First-principles data

Nb<sub>8</sub>CN<sub>7</sub> [P-3m1] | GGA-PBEsol (remark: doubtful: it includes the strain energy of another functional's geometry) | ΔH<sub>mix</sub> relative to NbN (P63/mmc) and NbC (P63/mmc) -14.88 meV per atom
Nb<sub>2</sub>CN [Pnnm] | SevenNet-0 (machine-learned potential) | ΔH<sub>mix</sub> relative to NbN (P63/mmc) and NbC (P63/mmc) -14.30 meV per atom
Nb<sub>3</sub>CN<sub>2</sub> [P6<sub>3</sub>22] | WC (remark: doubtful: it includes the strain energy of another functional's geometry) | ΔH<sub>mix</sub> relative to NbN (P63/mmc) and NbC (P63/mmc) -20.19 meV per atom
Nb<sub>8</sub>C<sub>7</sub>N [P-3m1] | AM05 (remark: doubtful: it includes the strain energy of another functional's geometry) | ΔH<sub>mix</sub> relative to NbN (P63/mmc) and NbC (P63/mmc) -8.178 meV per atom